Simulation summary

formula & symmetry & method & result \\
\hline
Y$_{2}$ScCu$_{6}$ & P6/mmm & DFT (r2SCAN) & worst-axis resistivity scaling figure of merit ρ$_{0}$ × λ 13.6 ×10⁻¹⁶ Ω m² \\
LaMg$_{4}$Ga$_{2}$ & P4$_{2}$/mnm & DFT (r2SCAN) & Drude plasma energy ħΩ_p 3.54 eV; RMS Fermi velocity 4.53 ×10⁵ m/s; bulk resistivity × electron mean free path 19.1 ×10⁻¹⁶ Ω m²; smallest intraband plasma frequency 3.45 eV; maximum plasma frequency 3.72 eV; electrical resistivity times electron mean free path (ρ·λ) for transport along the best axis 17.9 ×10⁻¹⁶ Ω m² \\
PaSc3Tc3 & R3m & DFT (r2SCAN) & worst-axis resistivity scaling figure of merit ρ$_{0}$ × λ 15.7 ×10⁻¹⁶ Ω m² \\
Mg$_{2}$Ir$_{3}$In & Cmmm & DFT (r2SCAN) & σ$_{abs}$/V for a small spherical nanoparticle in water at λ = 400–700 nm 21 μm²/μm³; σ$_{abs}$/V for a small spherical nanoparticle in water at λ = 700–1350 nm 8.1 μm²/μm³ \\
MgPbAt4 & C2/m & r2SCAN+rVV10 & d$_{NN}$(Mg–At) 3.04 Å; d$_{NN}$(Pb–At) 3.28 Å \\
Fe$_{3}$NiP$_{2}$ & Pmc2$_{1}$ & DFT (r2SCAN) & elastic stiffness constant C$_{11}$ 327 GPa; elastic stiffness constant C$_{12}$ 170 GPa; elastic stiffness constant C$_{13}$ 148 GPa; elastic stiffness constant C$_{22}$ 418 GPa; elastic stiffness constant C$_{23}$ 143 GPa; elastic stiffness constant C$_{33}$ 295 GPa \\
TlMoHCl6 & P1 & r2SCAN+U+rVV10 & enthalpy of formation -0.97 eV/atom \\
Ca$_{2}$NiPoO$_{6}$ & P2$_{1}$/c & r2SCAN+U & mean local plus induced spin moment per Ni atom 2 Bohr magnetons \\
Cs$_{2}$CdO$_{2}$ & C2/m & r2SCAN+rVV10 & m$_{h}$ at 13° to [100] 2.6 mₑ; valence-band hole effective mass at an angle of 13° to the reciprocal axis c* 4.3 mₑ; hole effective mass along b 20 mₑ \\
C$_{16}$H$_{12}$CdN$_{10}$O$_{6}$ & P$\bar{1}$ & r2SCAN+rVV10 & elastic stiffness constant C$_{45}$ -0.8 GPa; elastic stiffness constant C$_{46}$ -4.3 GPa; elastic stiffness constant C$_{56}$ 1.2 GPa \\
Mg$_{2}$In$_{5}$Bi$_{4}$ & P2/m & r2SCAN+rVV10 & interband imaginary permittivity ε″ at 3 eV 14; interband imaginary permittivity ε″ at 5 eV 2.3 \\
Ba6BiP2I3 & C2/m & r2SCAN+rVV10 & d$_{NN}$(Ba–P) 3.19 Å; d$_{NN}$(Ba–Bi) 3.39 Å; d$_{NN}$(Ba–I) 3.60 Å \\
Ti6CrIr5 & Cmmm & DFT (r2SCAN) & electronic density of states at the Fermi level N(E$_{F}$) 0.60 per eV per atom \\
Ca$_{2}$PdGe & Amm2 & DFT (r2SCAN) & interband imaginary permittivity ε″ at 0.5 eV 7.5; interband imaginary permittivity ε″ at 0.75 eV 6.1; interband imaginary permittivity ε″ at 1 eV 8.3; interband imaginary permittivity ε″ at 1.25 eV 9.8; interband imaginary permittivity ε″ at 1.5 eV 17; interband imaginary permittivity ε″ at 2 eV 15 \\
Zr$_{6}$MnSb$_{2}$ & P$\bar{6}$2m & DFT (r2SCAN) & bulk modulus K 107 GPa \\
Fr$_{3}$NpF$_{7}$ & Cm & r2SCAN shifted to the HSE06 gap & static refractive index n(0) 1.50; optical permittivity ε$_{opt}$ 2.24; refractive index n (λ = 589 nm) 1.51; optical birefringence (λ → ∞) 0.009; birefringence Δn at 589 nm 0.009; reciprocal dispersive power 80 \\